DFT results

CuPdO3 (space group P-1) / r2SCAN+U / net magnetic moment μ: 0.00 Bohr magnetons per atom
Eu2Mn(BO3)2 (space group C2/m) / r2SCAN+U / net magnetic moment μ: 0.82 Bohr magnetons per atom